Computed values

NiSe (nickel monoselenide) (Cmcm) | MACE-MPA-0 (machine-learned potential) | Hill-averaged shear modulus G_H 22.04 GPa | Young's modulus E in the Hill approximation 62.08 GPa | second-order elastic constant C11 137.6 GPa | second-order elastic constant C12 105.4 GPa | second-order elastic constant C13 87.13 GPa | second-order elastic constant C33 182.1 GPa
ScSb (scandium monoantimonide) (P6_3/mmc), starting prototype: NiAs | SevenNet-0 (machine-learned potential) | Hill-averaged shear modulus G_H 16.49 GPa | Young's modulus E in the Hill approximation 45.07 GPa | energy difference ΔE vs. the rock salt (B1) structure 4.00 meV/atom | ν_H 0.367 | longitudinal sound velocity v_l (polycrystalline) 3.818 km s⁻¹ | transverse sound velocity v_t of the polycrystalline aggregate 1.751 km s⁻¹